First-principles data

At the r²SCAN+rVV10 level, tetragonal P2Se2Zn5 [P-4m2, no. 115] shows a net magnetic moment of 0.00 μB per atom. According to r²SCAN+rVV10, a (210) slab of monoclinic N4SiSnZn2 [Pc, no. 7] (remark: may be polar) has a surface energy of 2.08 J/m².